Calculated properties

According to GGA-PBEsol, planar-constrained hexagonal h-Al0.75Sc0.25N with 12.5% of the cations replaced by Y (stress-free, one quasi-random Al30Sc12Y6N48 cell) (remark: the same calculation in HSE06 missed its lab check) has a computed electronic band gap (counting any defect levels) of 1.48 eV. According to r²SCAN+rVV10, wurtzite AlN with Sr on 4.17% of the cation sites and Si on 4.17% of the cation sites (stress-free, one quasi-random Al44Sr2Si2N48 cell) (remark: the same calculation in HSE06 missed its lab check) has a computed electronic band gap (counting any defect levels) of 3.88 eV. At the HSE06 on r²SCAN+rVV10 geometries level, Y- and Ta-codoped o-ZrO2 (Pca2₁), Y at 6.25% and Ta at 6.25% of the cation sublattice ((001) film at 0% biaxial strain, one quasi-random Zr28Y2Ta2O64 cell, uniform polarization reversal with oxygen crossing the cation planes, through Pbcm) shows a computed electronic band gap (at the transition state) of 5.26 eV. At the HSE06 on r²SCAN+rVV10 geometries level, a CuInP2S6-type monolayer of CuInP2S6 (at +2% biaxial strain, relaxed from a polar start, dipole pointing up) (remark: not checked against measurements) shows a computed electronic band gap of 2.60 eV. According to HSE06 on r²SCAN+rVV10 geometries, antipolar orthorhombic Pbca ZrO2 with an uncompensated oxygen-vacancy concentration of 6.25% of O sites (stress-free, Zr32O60 cell) (remark: not checked against measurements) has a computed electronic band gap (counting any defect levels) of 1.90 eV. According to DFT-LDA, an antiparallel PtS2 homobilayer with the stacking sequence AbC AcB (under a vertical pressure of 2 GPa, sites lettered from the bottom, anions in capitals) (remark: not checked against measurements) has a computed electronic band gap of 0.82 eV. According to HSE06 on r²SCAN+rVV10 geometries, anatase TiO2 with 2 In for Ti and 2 Sb for Ti in 8 formula units (lowest arrangement found, stress-free, space group P2221) (remark: not checked against measurements) has a computed electronic band gap of 4.48 eV. According to HSE06 on r²SCAN+rVV10 geometries, polar orthorhombic (Pca21) ZrO2 with Mg on 3.12% of the cation sites and compensating vacancies on 1.56% of the O sites ((001) film at +2% biaxial strain, one quasi-random Zr31MgO63 cell, uniform polarization reversal through the tetragonal structure) (remark: the band's highest image may be no saddle; the tetragonal structure is no minimum here, so the path may pass by others) has a computed electronic band gap (at the transition state) of 5.49 eV. According to DD-PBE0 on r²SCAN+rVV10 geometries, (La, Al) co-substituted perovskite SrTiO3 (1 La on Sr sites and 1 Al on Ti sites per 4 formula units) (lowest arrangement found, (111) film at -2% biaxial strain, space group P1) (remark: not checked against measurements; for one orientation of the dopants) has a computed electronic band gap of 3.62 eV. According to HSE06 on r²SCAN+rVV10 geometries, the 180° polarization domain wall on (11-20) in wurtzite-structure MgSe (the armchair inversion boundary, at +3% biaxial strain across the polar axis) (remark: not checked against measurements; small changes of the gap are unreliable) has a computed electronic band gap (of a single domain, on the supercell's k-mesh) of 3.24 eV, a computed electronic band gap (with the walls, on the supercell's k-mesh) of 3.20 eV, a VBM shift relative to a single domain of 0.05 eV and a conduction band edge relative to a single domain's of 0.01 eV. At the rev-vdW-DF2 level, a bilayer of WSSe (Se-W-S from the bottom) on WSe2 in AbA CaC stacking (sites lettered from the bottom, anions in capitals, strained to a common lattice) (remark: not checked against measurements) shows a computed electronic band gap of 1.35 eV. According to GGA-PBEsol, Ca/Ta co-substituted wurtzite GaN with cation-site fractions of 25% Ca and 12.5% Ta (stress-free, one quasi-random Ga30Ca12Ta6N48 cell) (remark: the same calculation in HSE06 missed its lab check) has a computed electronic band gap (counting any defect levels) of 1.14 eV. According to HSE06 on r²SCAN+rVV10 geometries, antipolar orthorhombic Pbca ZrO2 with an aluminum cation fraction of 6.25% and a compensating oxygen-vacancy concentration of 1.56% of O sites (stress-free, one quasi-random Zr30Al2O63 cell) (remark: not checked against measurements) has a computed electronic band gap (counting any defect levels) of 5.26 eV. According to GGA-PBEsol, an SnS-type monolayer of GeS (at +1% biaxial strain, relaxed from a polar start) (remark: not checked against measurements) has a computed electronic band gap of 1.41 eV. According to HSE06 on r²SCAN+rVV10 geometries, polar orthorhombic (Pca21) Hf0.5Zr0.5O2 with Ga on 6.25% of the cation sites and compensating vacancies on 1.56% of the O sites ((111) film at 0% biaxial strain, one quasi-random Hf15Zr15Ga2O63 cell, uniform polarization reversal with the polar and spacer layers swapping roles) has a computed electronic band gap (at the transition state) of 5.28 eV. At the HSE06 on r²SCAN+rVV10 geometries level, monoclinic (P21/c) Hf0.5Zr0.5O2 with Be on 3.12% of the cation sites and compensating vacancies on 1.56% of the O sites (clamped to the polar phase's (111) plane at 0% biaxial strain, in its own lowest orientation, one quasi-random Zr16Hf15BeO63 cell) (remark: not checked against measurements; the monoclinic phase is strongly distorted) shows a computed electronic band gap (counting any defect levels) of 5.58 eV. According to HSE06 on r²SCAN+rVV10 geometries, a 2D Ga2S3 monolayer of the α-In2Se3 structure type (at -4% biaxial strain, relaxed from a polar start, fourfold metal below and sixfold above) (remark: not checked against measurements) has a computed electronic band gap of 2.53 eV. According to rev-vdW-DF2, AbA-BcB-CbC-BaB-stacked 4-layer WSe2 (sites lettered from the bottom, anions in capitals) (remark: not checked against measurements) has a computed electronic band gap of 1.08 eV. At the HSE06 on r²SCAN+rVV10 geometries level, the P21/c monoclinic phase of ZrO2 with Gd dopants on 3.12% of cation sites and Ta co-dopants on 3.12% (stress-free, one quasi-random Zr30GdTaO64 cell) (remark: not checked against measurements; 4f levels left out) shows a computed electronic band gap (counting any defect levels) of 5.15 eV. At the HSE06 on r²SCAN+rVV10 geometries level, polar orthorhombic (Pca21) HfO2 with Yb on 6.25% of the cation sites and compensating vacancies on 1.56% of the O sites (stress-free, one quasi-random Hf30Yb2O63 cell, uniform polarization reversal through the tetragonal structure) (remark: the tetragonal structure is distorted; 4f levels left out) shows a computed electronic band gap (at the transition state) of 5.57 eV. According to HSE06 on r²SCAN+rVV10 geometries, Ca/Ta co-substituted wurtzite GaN with cation-site fractions of 33.3% Ca and 16.7% Ta (stress-free, one quasi-random Ga24Ca16Ta8N48 cell, lowest unconstrained path found for polarization reversal in 48 formula units) has a computed electronic band gap (at the transition state) of 2.24 eV. According to r²SCAN+rVV10, the 180° domain wall on (010) in polar orthorhombic (Pca21) Hf0.5Zr0.5O2 (with the tetragonal pattern kept and the polar layers shifted by half a cell, cations ordered in planes that alternate along c) (remark: not checked against measurements) has a computed electronic band gap (of a single domain, on the supercell's k-mesh) of 4.51 eV, a computed electronic band gap (with the walls, on the supercell's k-mesh) of 4.48 eV, a VBM shift relative to a single domain of 0.04 eV and a conduction band edge relative to a single domain's of 0.01 eV. At the GGA-PBEsol level, zb-GaN:Mg,Si with Mg on 12.5% and Si on 12.5% of cation sites (stress-free, one quasi-random Ga36Mg6Si6N48 cell) (remark: the same calculation in HSE06 missed its lab check) shows a computed electronic band gap (counting any defect levels) of 1.77 eV. At the GGA-PBEsol level, (In + Ta)-doped rutile TiO2 (8-f.u. cell, Ti sites substituted with 4 In and 4 Ta) (lowest arrangement found, stress-free, space group P-421m) (remark: not checked against measurements) shows a computed electronic band gap of 2.51 eV.